DFT results

With rev-vdW-DF2, we obtain for the reaction Rh(EtCp)(chd)* → Rh(chd)* + (EtCp)* on Rh(111) precovered with 1.3 (EtCp) per nm² (1.57 nm² cell, chd: 1,3-cyclohexadiene) (remark: this method missed its lab check on clean surfaces' barriers; the path may rise further; only an estimate, as no saddle converged) an activation energy from the adsorbed reactant of 0.50 eV. With rev-vdW-DF2, we obtain for the reaction Ru(C6H6)(tmm)* → Ru(tmm)* + C6H6* on Ru(0001) precovered with 10.1 H per nm² (1.59 nm² cell, tmm: trimethylenemethane) (remark: this method missed its lab check on clean surfaces' barriers; the search may have missed a lower arrangement of the layer; DFT didn't follow the whole path) an activation energy from the adsorbed reactant of 1.05 eV. Calculations on the loss of one H atom from adsorbed CH₃OH to the Mo(321) surface, leaving CH₃O* and H*, at a N(CH₃)₂ precoverage of 3.6 per nm² (simulation cell of 1.11 nm² in the surface plane) with optB88-vdW//rev-vdW-DF2 (remark: the same calculation in rev-vdW-DF2 missed its lab check on clean surfaces' barriers) yield an activation energy from the adsorbed reactant of 0.25 eV, a reverse activation barrier from the separately adsorbed products of 2.07 eV and a change in apparent activation energy relative to the clean surface, both measured from the gas phase of 0.55 eV.